First-principles data

Crystal & Symmetry & Functional & E_f [eV/atom] & experimental value \\
\hline
orthorhombic Hf-Cu-Zn compound HfCu6Zn5 & Cmmm & DFT-r2SCAN & -0.1 & - \\
triclinic C9H14N2O4Pt & P-1 & r²SCAN+rVV10 & -0.4 & - \\
Ba2Pd2Zn3 & C2/m & DFT-r2SCAN & -0.5 & - \\
monoclinic Ti-Mn-Ga compound TiMn4Ga & C2/m & DFT-r2SCAN & -0.2 & - \\
monoclinic cesium palladium uranium telluride (Cs2Pd2UTe4) & C2/m & r²SCAN+rVV10 & -0.9 & - \\
monoclinic C10H4F2 & P2_1/c & r²SCAN+rVV10 & 0.1 & - \\
monoclinic sodium calcium tantalum selenide (Na3Ca2TaSe6) & C2/m & r²SCAN+rVV10 & -1.5 & - \\
tetragonal Ce-Au-Bi compound CeAuBi2 & P4/nmm & r²SCAN+rVV10 & -0.7 & - \\
tetragonal Fe-Ni-Rh compound Fe2NiRh5 & I4/mmm & DFT-r2SCAN & -0.1 & - \\
KIr2GeP & I4mm & DFT-r2SCAN & -0.6 & - \\
orthorhombic Gd3B2N4 & Immm & DFT-r2SCAN & -1.6 & - \\
Ta3Nb & Cmcm & DFT-r2SCAN & 0.0 & - \\
tetragonal Ba-Ag-Au-Sn compound Ba2Ag3AuSn4 & P-4m2 & DFT-r2SCAN & -0.5 & - \\
tetragonal Th-Co-Sn compound ThCo2Sn2 & P4/nmm & DFT-r2SCAN & -0.3 & - \\
cubic Ba-Ir-In compound BaIrIn3 & Pm-3m & DFT-r2SCAN & -0.4 & - \\
CsSr2Cl5 & Immm & r²SCAN+rVV10 & -2.8 & - \\
rhombohedral lithium platinum rhodium oxide (Li3PtRh3O8) & R-3m & DFT-r2SCAN & -1.3 & - \\
monoclinic Sr2Y4Cu2Fe2O13 & C2/c & r²SCAN+U & -2.8 & - \\
cubic lithium thallium titanium sulfide (Li3TlTiS4) & P-43m & r²SCAN+rVV10 & -1.3 & - \\
orthorhombic lanthanum ruthenium boride (LaRu2B2) & Fddd & DFT-r2SCAN & -0.6 & - \\
orthorhombic thallium uranium sulfide (Tl2US4) & Pbam & r²SCAN+rVV10 & -1.0 & - \\
tetragonal La-Y-Mg compound La2YMg & P4mm & DFT-r2SCAN & -0.1 & - \\
orthorhombic potassium molybdenum sulfide (K2MoS4) & Pnma & r²SCAN+rVV10 & -1.1 & - \\
Ni2CuZn & P4/mmm & DFT-r2SCAN & -0.1 & - \\
tetragonal Y-Ti-Ir-Ga compound YTiIr2Ga & I-4m2 & DFT-r2SCAN & -0.9 & - \\
triclinic Ag4NiTeO6 & P-1 & r²SCAN+U & -0.8 & - \\
C8H5NO2 & P-1 & r²SCAN+rVV10 & -0.1 & - \\
monoclinic C9H6BrNO2 & P2_1/c & r²SCAN+rVV10 & -0.2 & - \\
K2MnO4 & Pnma & r²SCAN+U & -1.7 & formation enthalpy -1180 kJ/mol, or -1.747 eV/atom (orthorhombic) \\
orthorhombic nickel palladium antimonide (NiPd3Sb2) & Cmc2_1 & DFT-r2SCAN & -0.4 & - \\
monoclinic hafnium manganese silicide (Hf2Mn3Si4) & P2_1/c & DFT-r2SCAN & -0.6 & - \\
Sr2MgGa3Ge4 & P-4m2 & DFT-r2SCAN & -0.4 & - \\